DFT results

Task: estimate the DFT (LDA) result for Ir1 K1 Te2 (R-3m, rhombohedral).
Answer: CBM effective mass 0.22 m0

Q: What does r2SCAN+rVV10 give for Ge1 Mn1 O2 (Cmc2<sub>1</sub>, orthorhombic) (+1% equibiaxial strain in (010))?
A: The net magnetization is 0.00 Bohr magnetons per atom.

Task: estimate the vdW-DF3-opt1 result for Ti8 W1 (I4/mmm, tetragonal) (at the lattice parameters of WMo<sub>8</sub>).
Answer: calculated band gap 0.00 eV

Task: estimate the DFT-PBEsol result for Cu1 Fe3 Ni7 Pt1 (Pmmm, orthorhombic).
Answer: heat of formation -0.07 eV atom⁻¹

Q: What does DFT (r2SCAN) give for tI16-B<sub>2</sub>CO?
A: The CBM effective mass is 0.44 m0.

Task: estimate the DFT-PBEsol result for L12 NbRu<sub>3</sub> (uniaxial strain ∥ [110]: -1.2%) (remark: doubtful).
Answer: E<sub>strained</sub> − E<sub>unstrained</sub> 2.289 meV atom⁻¹

Q: What does mBEEF give for Co6 Ni1 Si2 Sn2 (P3m1, trigonal)?
A: The net magnetization is 0.54 Bohr magnetons per atom.

Task: estimate the DFT-PBEsol result for As1 Co1 Cu1 (F-43m, cubic).
Answer: heat of formation 0.04 eV atom⁻¹

Q: What does vdW-DF3-opt2 give for Hf1 Pt1 Se6 Sn1 (P3m1, trigonal)?
A: The heat of formation is -0.71 eV atom⁻¹.

Task: estimate the HSEsol result for Au5 Mg3 Pd1 Zn3 (Imm2, orthorhombic) (+1.5% [100] uniaxial strain, lateral dimensions fixed).
Answer: calculated band gap 0.00 eV

Task: estimate the hybrid DFT (HSE06) result for Eu3Bi2 (R-3c) (remark: doubtful: it includes the strain energy of another functional's geometry).
Answer: heat of formation -0.94 eV atom⁻¹

Task: estimate the DFT (r2SCAN) result for Y4Ti3O12 (R-3).
Answer: direction-averaged hole mass m<sub>h</sub> (harmonic mean) 1.055 m0